- AuAlS2 (P4_2/m, tetragonal): WC (remark: doubtful: it relaxed to a cell whose proportions differ from the given one's by over 8%) energy of formation -0.7 eV per atom
- rock-salt indium mononitride: DFT-HSE06 energy of formation 0.3 eV per atom [experiment: InN (wurtzite, P63mc): formation enthalpy = -21 kJ/mol (298 K)]
- GeNb2C2Sn (I-4m2, tetragonal): DFT-r2SCAN (remark: doubtful: it includes the strain energy of another functional's geometry) energy of formation 0.6 eV per atom
- tetragonal diruthenium trisilicide: SCAN+rVV10 (remark: doubtful: it includes the strain energy of another functional's geometry) energy of formation -0.6 eV per atom
- MnP2Se2 (P-3m1, trigonal): r²SCAN+rVV10 (remark: doubtful: it relaxed to a cell whose proportions differ from the given one's by over 8%) energy of formation 0.1 eV per atom
- FeNb2S6 (Cm, monoclinic), Cm ordered phase, 56% dissimilar pairs: rVV10 energy of formation -1.0 eV per atom
- Cu2MoCl6 (R-3, rhombohedral): DFT (LDA) (remark: doubtful: it includes the strain energy of another functional's geometry) energy of formation -0.9 eV per atom
- BiRuF6 (R-3, rhombohedral): DFT-r2SCAN energy of formation -2.1 eV per atom
- B4PAsSb2 (Amm2): MACE-MPA-0 (machine-learned potential) energy of formation 0.2 eV per atom
- Sc3Ag2Si4 (C2/m, monoclinic): DFT-r2SCAN energy of formation -0.5 eV per atom
- TiPtSe2Te2 (P3m1): TM (remark: doubtful: it includes the strain energy of another functional's geometry) energy of formation -0.6 eV per atom
- NbW2S3Se3 (P3m1, trigonal): RPA@r²SCAN energy of formation -0.9 eV per atom
- CoCu6 (C2/m, monoclinic): vdW-DF (remark: doubtful: it includes the strain energy of another functional's geometry) energy of formation 0.1 eV per atom
- HfPdAgAl (F-43m, cubic): DFT-r2SCAN energy of formation -0.5 eV per atom
- YZnSn (P6_3/mmc, hexagonal): DFT-HSE06 (remark: doubtful: it includes the strain energy of another functional's geometry) energy of formation -0.7 eV per atom
- Hf6IrCo (I4/mmm, tetragonal): BEEF-vdW (remark: doubtful: it includes the strain energy of another functional's geometry) energy of formation -0.3 eV per atom